DFT results

SnInSe3 (space group P-1), neutral tin interstitial, 30-atom cell, chemical potentials of the pure elements
functional: DFT-r2SCAN
formation energy: -0.3 eV

HgCu2GeSe2Te2(1 1 0) (space group Fmm2), 14.9 Å thick
functional: vdW-DF3-opt2
density of states within about 0.2 eV of the Fermi energy: 0.274 states/eV per atom